Computed values

At the hybrid DFT (HSE06) level, CuBaAsF [P4/nmm, tetragonal] (remark: doubtful: it includes the strain energy of another functional's geometry) shows a formation enthalpy of -1.85 eV atom⁻¹. At the hybrid DFT (HSE06) level, SbF3 [P6_3/mmc, hexagonal] (remark: doubtful: two programs disagree under PBEsol) shows a real refractive index (193 nm) of 2.128. Experiment gives SbF3 (Ama2) a refractive index of 1.667 (at 589 nm, greatest principal value). At the r2SCAN+D3(BJ) level, V3Te2Se4 [Cm, monoclinic] (-2% strain applied along the [010] axis) shows an average DOS within approximately ±0.2 eV of the Fermi level of 0.500 states/eV per atom, an elastic strain energy of 2.800 meV per atom and a tension-positive uniaxial stress of -1.899 GPa. At the PET-OMAD-S (machine-learned potential) level, VNb2Ta2N5 [P-6m2, hexagonal] (+1.5% biaxial strain parallel to (0001)) shows an elastic strain energy of 9.104 meV per atom and a mean in-plane stress σ_∥ (positive = tensile) of 9.229 GPa.